Calculated properties

HSE06 predicts that Sn$_2$Ni$_2$PbO$_7$ [I4/mmm] (remark: not the ground state) has a density of 7.795 g/cm³, a mean distance to the nearest neighbour of 2.111 Å, a lattice constant a of 4.117 Å, a lattice constant c of 16.94 Å and a mean distance from the Pb site to its 12 nearest neighbours of 2.914 Å. r2SCAN predicts that CdCsClBr$_2$ [P2$_1$/m] has a density of 4.181 g/cm³, a mean distance to the nearest neighbour of 2.792 Å, a lattice constant a of 8.841 Å, a lattice constant b of 4.294 Å, a lattice constant c of 9.407 Å and a β of the conventional cell of 101.5 °.